ScZrSn (I4mm) was studied in PET-OMat-S (machine-learned potential) (remark: without LO-TO splitting), where its top zone-centre optical mode equals 211 cm-1.

Within LDA, Al3NPAs (P3m1) (remark: doubtful: it includes the strain energy of another functional's geometry) is found to have a formation energy per atom of -0.7 eV per atom.

Within HSE06, InGa₄P₅ (Imm2) (fixed InGa₄As₅ cell) is found to have a theoretical band gap of 1.4 eV.

Within PBEsol+SOC, Co7Al (Fm-3m) (+1.5% uniaxial strain along [001]) is found to have a magnetic moment per atom of 1.3 μB per atom.